Within DFT-r2SCAN, cubic Mg₂₃Nd₆C (space group #225) is found to have a Bader partial charge averaged over Nd sites of 1.13 e, a Bader partial charge averaged over Mg sites of -0.20 e and a Bader partial charge averaged over C sites of -2.13 e.
Within r2SCAN+rVV10, triclinic C₂₂H₂₂N₆O₄ (space group #2) is found to have a Bader partial charge averaged over C sites of 0.44 e, a Bader partial charge averaged over H sites of 0.14 e, a Bader partial charge averaged over O sites of -1.26 e and a Bader partial charge averaged over N sites of -1.30 e.
triclinic La₂SrP₂N₆ (space group #2) was studied in DFT-r2SCAN, where its Bader partial charge averaged over Sr sites equals 1.57 e, its Bader partial charge averaged over La sites equals 2.04 e, its Bader partial charge averaged over P sites equals 3.19 e and its Bader partial charge averaged over N sites equals -2.00 e.
Within DFT-r2SCAN, BaMg2Sn2 (space group I4/mmm) is found to have a Bader partial charge averaged over Ba sites of 1.26 e, a Bader partial charge averaged over Mg sites of 1.45 e and a Bader partial charge averaged over Sn sites of -2.08 e.
Within DFT-r2SCAN, tetragonal CuPt₄PdFe₂ (space group #99) is found to have a Bader partial charge averaged over Fe sites of 0.82 e, a Bader partial charge averaged over Pd sites of 0.09 e, a Bader partial charge averaged over Pt sites of -0.53 e and a Bader partial charge averaged over Cu sites of 0.39 e.
Within DFT-r2SCAN, monoclinic Li₅SiP₃ (space group #9) is found to have a Bader partial charge averaged over Li sites of 0.87 e, a Bader partial charge averaged over Si sites of 1.93 e and a Bader partial charge averaged over P sites of -2.10 e.
Within DFT-r2SCAN, orthorhombic Pd₅MnSc₂ (space group #55) is found to have a Bader partial charge averaged over Sc sites of 1.64 e, a Bader partial charge averaged over Mn sites of 0.72 e and a Bader partial charge averaged over Pd sites of -0.80 e.
orthorhombic Al₃GaSc₃ (space group #44) was studied in DFT-r2SCAN, where its Bader partial charge averaged over Sc sites equals 1.30 e, its Bader partial charge averaged over Ga sites equals -1.92 e and its Bader partial charge averaged over Al sites equals -0.66 e.
Y3Au4Ga4 (space group Immm) was studied in DFT-r2SCAN, where its Bader partial charge averaged over Y sites equals 1.79 e, its Bader partial charge averaged over Au sites equals -1.38 e and its Bader partial charge averaged over Ga sites equals 0.04 e.
Cs2AgGa3F12 (space group R-3m) was studied in DFT-r2SCAN, where its Bader partial charge averaged over Cs sites equals 0.95 e, its Bader partial charge averaged over Ag sites equals 0.81 e, its Bader partial charge averaged over Ga sites equals 2.21 e and its Bader partial charge averaged over F sites equals -0.78 e.
Within DFT-r2SCAN, trigonal CrMo₆W₂ (space group #164) is found to have a Bader partial charge averaged over W sites of -0.16 e, a Bader partial charge averaged over Mo sites of 0.00 e and a Bader partial charge averaged over Cr sites of 0.30 e.
Within DFT-r2SCAN, orthorhombic Ru₃TaSc₂ (space group #65) is found to have a Bader partial charge averaged over Sc sites of 1.52 e, a Bader partial charge averaged over Ta sites of 1.22 e and a Bader partial charge averaged over Ru sites of -1.42 e.
rhombohedral AgGa₃B₄O₁₂ (space group #155) was studied in DFT-r2SCAN, where its Bader partial charge averaged over Ag sites equals 1.12 e, its Bader partial charge averaged over Ga sites equals 2.09 e, its Bader partial charge averaged over B sites equals 2.43 e and its Bader partial charge averaged over O sites equals -1.43 e.
triclinic La₂B₄O₉ (space group #2) was studied in DFT-r2SCAN, where its Bader partial charge averaged over La sites equals 2.25 e, its Bader partial charge averaged over B sites equals 2.43 e and its Bader partial charge averaged over O sites equals -1.58 e.
Within r2SCAN+rVV10, rhombohedral SnAgTeSe (space group #166) is found to have a Bader partial charge averaged over Ag sites of 0.28 e, a Bader partial charge averaged over Sn sites of 0.85 e, a Bader partial charge averaged over Te sites of -0.47 e and a Bader partial charge averaged over Se sites of -0.67 e.
tetragonal SnTiSc (space group #129) was studied in DFT-r2SCAN, where its Bader partial charge averaged over Sc sites equals 1.46 e, its Bader partial charge averaged over Ti sites equals 0.63 e and its Bader partial charge averaged over Sn sites equals -2.09 e.
orthorhombic C₃H₃AgN₂ (space group #61) was studied in r2SCAN+rVV10, where its Bader partial charge averaged over Ag sites equals 0.51 e, its Bader partial charge averaged over C sites equals 0.27 e, its Bader partial charge averaged over N sites equals -0.81 e and its Bader partial charge averaged over H sites equals 0.09 e.
orthorhombic AgCaAsO₄ (space group #63) was studied in DFT-r2SCAN, where its Bader partial charge averaged over Ag sites equals 0.66 e, its Bader partial charge averaged over Ca sites equals 1.65 e, its Bader partial charge averaged over As sites equals 2.81 e and its Bader partial charge averaged over O sites equals -1.28 e.
Within r2SCAN+rVV10, monoclinic NpU₂Cs₃Se₆ (space group #12) is found to have a Bader partial charge averaged over Cs sites of 0.77 e, a Bader partial charge averaged over U sites of 1.84 e, a Bader partial charge averaged over Np sites of 1.79 e and a Bader partial charge averaged over Se sites of -1.29 e.
Within DFT-r2SCAN, triclinic Rb₂In₂Te₆O₁₆ (space group #2) is found to have a Bader partial charge averaged over Rb sites of 0.90 e, a Bader partial charge averaged over In sites of 2.05 e, a Bader partial charge averaged over Te sites of 2.32 e and a Bader partial charge averaged over O sites of -1.24 e.
Within DFT-r2SCAN, tetragonal AgPd₃Y₂Ge₄ (space group #115) is found to have a Bader partial charge averaged over Y sites of 1.78 e, a Bader partial charge averaged over Pd sites of -0.88 e, a Bader partial charge averaged over Ag sites of -0.33 e and a Bader partial charge averaged over Ge sites of -0.15 e.
Within r2SCAN+U+rVV10, monoclinic Cr₃O₈ (space group #12) is found to have a Bader partial charge averaged over Cr sites of 2.20 e and a Bader partial charge averaged over O sites of -0.83 e.
Within DFT-r2SCAN, tetragonal Ta₃Ca₂Li₂O₁₀ (space group #139) is found to have a Bader partial charge averaged over Li sites of 0.91 e, a Bader partial charge averaged over Ca sites of 1.64 e, a Bader partial charge averaged over Ta sites of 2.89 e and a Bader partial charge averaged over O sites of -1.38 e.
Within r2SCAN+rVV10, orthorhombic PbTlPS₄ (space group #62) is found to have a Bader partial charge averaged over Tl sites of 0.68 e, a Bader partial charge averaged over Pb sites of 1.16 e, a Bader partial charge averaged over P sites of 1.58 e and a Bader partial charge averaged over S sites of -0.85 e.
Within r2SCAN+rVV10, CsCe2US8 (space group P-1) is found to have a Bader partial charge averaged over Cs sites of 0.83 e, a Bader partial charge averaged over Ce sites of 1.96 e, a Bader partial charge averaged over U sites of 2.14 e and a Bader partial charge averaged over S sites of -0.86 e.
orthorhombic AuLaBaTe₃ (space group #62) was studied in r2SCAN+rVV10, where its Bader partial charge averaged over Ba sites equals 1.40 e, its Bader partial charge averaged over La sites equals 1.74 e, its Bader partial charge averaged over Au sites equals -0.51 e and its Bader partial charge averaged over Te sites equals -0.88 e.
orthorhombic In₅Rh₆Y (space group #65) was studied in DFT-r2SCAN, where its Bader partial charge averaged over Y sites equals 1.65 e, its Bader partial charge averaged over Rh sites equals -0.78 e and its Bader partial charge averaged over In sites equals 0.60 e.
Within r2SCAN+rVV10, triclinic IrAg₂BaBr₈ (space group #2) is found to have a Bader partial charge averaged over Ag sites of 0.53 e, a Bader partial charge averaged over Ba sites of 1.57 e, a Bader partial charge averaged over Ir sites of 0.74 e and a Bader partial charge averaged over Br sites of -0.42 e.
Within DFT-r2SCAN, orthorhombic ThY₃P₄ (space group #65) is found to have a Bader partial charge averaged over Y sites of 1.84 e, a Bader partial charge averaged over Th sites of 2.00 e and a Bader partial charge averaged over P sites of -1.88 e.
monoclinic Ga₂Ca₂Ge (space group #12) was studied in DFT-r2SCAN, where its Bader partial charge averaged over Ca sites equals 1.33 e, its Bader partial charge averaged over Ga sites equals -0.81 e and its Bader partial charge averaged over Ge sites equals -1.04 e.
Within r2SCAN+rVV10, trigonal La₂NF₂ (space group #164) is found to have a Bader partial charge averaged over La sites of 1.80 e, a Bader partial charge averaged over N sites of -1.90 e and a Bader partial charge averaged over F sites of -0.85 e.
Within DFT-r2SCAN, orthorhombic In₄IrMg (space group #51) is found to have a Bader partial charge averaged over Mg sites of 1.46 e, a Bader partial charge averaged over Ir sites of -1.64 e and a Bader partial charge averaged over In sites of 0.04 e.